Q: What does r2SCAN meta-GGA give for CoZnO2 [P3m1] (remark: not the ground state)?
A: The magnetic moment is 0.75 μB per atom.

Task: estimate the RPBE result for CrFeO₃ [No. 148].
Answer: magnetic moment 0.40 μB per atom

Q: What does r2SCAN meta-GGA give for TiIrBr₆ [No. 5]?
A: The magnetic moment is 0.12 μB per atom.

Q: What does DFT (PBE) give for LuCuNiGe2 [P4/nmm]?
A: The magnetic moment is 0.00 μB per atom.

Task: estimate the DFT (PBEsol) result for AuNi₄In₃ [No. 187] (at 5 GPa).
Answer: magnetic moment 0.24 μB per atom

Task: estimate the HSEsol result for HfVN₂ [No. 123].
Answer: magnetic moment 0.48 μB per atom

Task: estimate the DFT (PBE) result for CoPd₆Si [No. 123].
Answer: magnetic moment 0.00 μB per atom

Q: What does LDA+U give for a 2D form of CrAsS₄ (+1.5% biaxial strain in its plane) (remark: not the ground state)?
A: The magnetic moment is 0.50 μB per atom.

Q: What does DFT (PBEsol) give for Mo₆NiS₈ [No. 148] (at 8 GPa)?
A: The magnetic moment is 0.00 μB per atom.

Q: What does DFT-LDA give for triiron aluminide [No. 225] (at 12 GPa)?
A: The magnetic moment is 1.16 μB per atom.
Experiment gives Fe3Al (Fm-3m) at ambient pressure a saturation moment per atom of 1.3 μB.

Q: What does DFT (PBEsol) give for Fe6PtNi [P4/mmm]?
A: The magnetic moment is 2.11 μB per atom.

Task: estimate the DFT (PBEsol) result for Co₅Pt₂Cu [No. 156].
Answer: magnetic moment 1.11 μB per atom

Q: What does DFT-LDA give for NbCoB [No. 189] (remark: doubtful)?
A: The magnetic moment is 0.00 μB per atom.

Q: What does DFT (PBEsol) give for Sc2BiFeO6 [Cm] (+1% biaxial strain in the (001) plane)?
A: The magnetic moment is 0.50 μB per atom.

Task: estimate the DFT-LDA result for ZnCdNi₄O₈ [No. 216].
Answer: magnetic moment 0.25 μB per atom

Task: estimate the WC result for NiMn₂Te₄ [No. 227] (remark: doubtful).
Answer: magnetic moment 0.89 μB per atom